Within r²SCAN, Ga substituting for Pt (site 5 of 7) in Pt7Ag5 (space group Cm) (1 in 21) is found to have a substitution energy of -1.19 eV.
Within MS0, Na substituting for Sr (10-fold site) in Sr3V2O8 (space group R-3m) (1 in 6) (remark: doubtful: it includes the strain energy of another functional's geometry) is found to have a substitution energy of 5.32 eV.
Bi substituting for S (next to 1 Co and 3 Cr) in CoCr4GaS8 (space group F-43m) (1 in every 32 substituted) was studied in MS0 (remark: doubtful: it includes the strain energy of another functional's geometry), where its substitution energy equals 3.13 eV.
Zn substituting for Ga in AgGaSTe (space group Cc) (1 in 8) was studied in optB88-vdW (remark: doubtful: it includes the strain energy of another functional's geometry), where its substitution energy equals 0.56 eV.
Bi substituting for Ir in Cr3Ir (space group Pm-3n) (1 in every 8 substituted) was studied in OFR2 (remark: doubtful: it includes the strain energy of another functional's geometry), where its substitution energy equals 2.76 eV.
Ga substituting for Sn in Zr6AuSn (space group Pm-3) (1 in 4) was studied in r2SCAN-L (remark: doubtful: it includes the strain energy of another functional's geometry), where its substitution energy equals 0.21 eV.
Hg substituting for Ga in Al5GaSb6 (space group R3) (1 in every 4 substituted) was studied in r2SCAN+D3(BJ)-ATM (remark: doubtful), where its substitution energy equals 1.15 eV.
Within PBEsol, As substituting for S (site 5 of 5) in Mg2Cd2ZnS5 (space group Imm2) (1 in 15) is found to have a substitution energy of 3.03 eV.